the fourth intermediate in the aqueous cleavage of the Si-N bond of Si(OSiH3)2(NH2)-NHSiH3 (a cluster model of silicon oxynitride) by HF with H3PO4 (3 further explicit waters, etchant at 1 mol/L, its parts already together, associative path; at this point: adduct) was studied in ωB97M-V/SMD//B3LYP-D4, where its Si-N Wiberg bond order (bond to the leaving group) equals 0.46, its intrinsic atomic orbital charge on the central Si equals 1.91 e, its intrinsic atomic orbital charge on the leaving N equals -0.94 e and its Si-F Wiberg bond order (new bond) equals 0.59. the third transition state in the aqueous cleavage of the Si-N bond of Si(NH2)3-N(SiH3)2 (a cluster model of silicon nitride) by HF with H3PO4 (3 further explicit waters, etchant at 1 mol/L, its parts already together, associative path; at this point: Si-O forms and H transfer) was studied in ωB97M-V/SMD//B3LYP-D4, where its Si-N Wiberg bond order (bond to the leaving group) equals 0.70, its intrinsic atomic orbital charge on the central Si equals 1.77 e, its intrinsic atomic orbital charge on the leaving N equals -1.33 e and its Si-O Wiberg bond order (forming bond) equals 0.12. the second transition state in the aqueous cleavage of the Si-N bond of Si(OSiH3)2(NH2)-NHSiH3 (a cluster model of silicon oxynitride) by HF with HCl (3 further explicit waters, etchant at 1 mol/L, its parts already together, associative path; at this point: H transfer) was studied in ωB97M-V/SMD//B3LYP-D4, where its Si-N Wiberg bond order (bond to the leaving group) equals 0.64, its intrinsic atomic orbital charge on the central Si equals 1.86 e and its intrinsic atomic orbital charge on the leaving N equals -1.09 e. Within ωB97M-V/SMD//B3LYP-D4, intermediate 2 for F⁻-mediated cleavage of the Si–N bond of SiF3–NHSi(NH2)3, a cluster model of silicon nitride, in water (3 further explicit waters, etchant at 1 mol/L, associative path; at this point: adduct) is found to have a Si-N Wiberg bond order (bond to the leaving group) of 0.62, an intrinsic atomic orbital charge on the central Si of 1.94 e, an intrinsic atomic orbital charge on the leaving N of -1.18 e and a Si-O Wiberg bond order (new bond) of 0.34. Within ωB97M-V/SMD//B3LYP-D4, SiF3-N(SiH3)2 (silicon nitride cluster model) + HF2⁻ in water at the first intermediate of Si-N cleavage (2 further explicit waters, etchant at 1 mol/L, associative path; at this point: adduct) is found to have a Si-N Wiberg bond order (bond to the leaving group) of 0.74, an intrinsic atomic orbital charge on the central Si of 1.99 e and an intrinsic atomic orbital charge on the leaving N of -1.33 e. Within ωB97M-V/SMD//B3LYP-D4, the first transition state in the aqueous cleavage of the Si-N bond of Si(NHSiH3)F2-NHSiH3 (a cluster model of silicon nitride) by F⁻ with NH4⁺ (3 further explicit waters, etchant at 1 mol/L, its parts already together, associative path; at this point: Si-F forms) is found to have a Si-N Wiberg bond order (bond to the leaving group) of 0.81, an intrinsic atomic orbital charge on the central Si of 1.94 e, an intrinsic atomic orbital charge on the leaving N of -1.20 e and a Si-F Wiberg bond order (forming bond) of 0.08. Within ωB97M-V/SMD//B3LYP-D4, the second intermediate in the cleavage of the Si–N bond of the SiCN cluster model Si(CH3)2(NH2)-NHSiH3 by H2PO4⁻ in aqueous solution (3 further explicit waters, etchant at 1 mol/L, associative path; at this point: adduct) is found to have a Si-N Wiberg bond order (bond to the leaving group) of 0.36, an intrinsic atomic orbital charge on the central Si of 1.59 e, an intrinsic atomic orbital charge on the leaving N of -0.94 e and a Si-O Wiberg bond order (new bond) of 0.70.